Simulation summary

formula  case  theory  remark  result
PH3 adsorbed on hydroxylated m-HfO2(-111), 2.3 terminal + 2.3 bridging OH nm⁻²  molecular adsorbate, areal density 0.76 nm⁻²  RPA@PBEsol//r²SCAN+rVV10  not checked against measurements  adsorption energy (negative if bound) -0.68 eV
transition state for the gas-phase ligand-exchange reaction AlH(CH3)2 + SiH2I2 → Al(CH3)2I + SiH3I  S = 0 pathway  ωB97X-D3(BJ)  -  magnitude of the imaginary frequency 203 cm-1; Al-Si distance (additional bond between the two reactants) 2.96 Å; Al-Si Mayer bond order (additional bond between the two reactants) 0.18; total Hirshfeld charge on the first reactant's atoms 0.01 e